Computed values

Ti4InO3 (P63/mmc) (on the lattice of Ti4InN3) was studied in PBEsol, where its incompressibility equals 192 GPa. MgLu2S3 (P-3m1) was studied in HSE06, where its electronic density of states near the Fermi level (within about 0.2 eV) equals 0.209 states/eV per atom. Within MACE-MPA-0+D3(BJ) (machine-learned potential), Mg2CdSn3O6 (Cm) is found to have a V/N of 17.5 Å³ per atom. Within HSE06, ordered Ta0.25Nb0.75B (Pm-3m) (+0.8% uniaxial strain along [110]) is found to have a V/N of 12.1 Å³ per atom. Within PET-MAD-S 1.6 (machine-learned potential), Cs2SCl2Br4 (I4/mmm) is found to have an E_f of -1.15 eV atom⁻¹. CeZnMg (P63/mmc) was studied in PBEsol, where its magnetic moment per atom equals 0.30 Bohr magnetons per atom. Within PET-MAD-S 1.6 (machine-learned potential), Ge4SiC (P3m1) (-1% biaxial strain in the (0001) plane) is found to have a total energy per atom referenced to zero strain of 1.999 meV/atom and a mean in-plane stress σ_∥ (positive = tensile) of -1.767 GPa. Within r2SCAN, Au4In3Sn3 (P2/c) is found to have a ρ of 10.31 g/cm3, an average nearest-neighbor distance of 2.800 Å, a unit-cell parameter a of 6.747 Å, a unit-cell parameter b of 8.983 Å, a unit-cell edge length c of 7.918 Å and a conventional unit cell angle β of 92.08 °. C17H22O5S (P1) was studied in rVV10 (remark: doubtful), where its directional harmonic mean hole mass ⟨1/m_h*⟩⁻¹ equals 6.874 m0. Within PBEsol+D3(BJ), Si2H2Cl4 (P21/c) (remark: doubtful) is found to have a directional harmonic mean hole mass ⟨1/m_h*⟩⁻¹ of 5.829 m0. Within r2SCAN, Li2GeBr4 (I4/mmm) is found to have an effective mass of electrons of 0.18 m0. Within PET-MAD-S 1.6 (machine-learned potential), Pb6SSe2Te3 (C2/m) is found to have a V/N of 31.8 Å³ per atom. ordered Hg0.4Zn0.6S0.4Se0.6 (Imm2) was studied in HSE06, where its effective mass of electrons equals 0.11 m0. U2Hf (P6/mmm) was studied in HSE06, where its E_f equals 0.10 eV atom⁻¹. TiRuPtZn (F-43m) was studied in HSEsol, where its theoretical electronic band gap equals 0.00 eV. SrTi3O7 (P21/m) (+1% uniaxial strain along [100]) was studied in r2SCAN, where its largest O–ligand distance in the first coordination shell equals 2.372 Å and its ⟨ε_⊥⟩ equals -0.268 %.